Formula & Space group & Method & Theoretical smallest valence-to-conduction band separation at the same k-point [eV] \\
\hline
Bi1 Br1 O2 Sr1 & Cmmm, #65 & r²SCAN+rVV10 & 3.30 \\
Au1 Na5 Sb2 & Pmma, #51 & hybrid DFT (HSE06) & 0.32 \\
Co3 O6 Sb1 & R3, #146 & r²SCAN+U & 2.57 \\
Cl1 S1 Ta1 & R3m, #160 & DFT (PBE) & 1.34 \\